Calculated properties

Ta in the Σ5 (001) twist grain boundary of FCC Ir, lowest-energy site, one solute atom per 0.74 nm² | DFT (r2SCAN) | shortest Ta-Ir distance from the solute 2.65 Å | Bader charge of the Ta solute 1.78 e | Voronoi volume of the Ta solute 14.4 Å³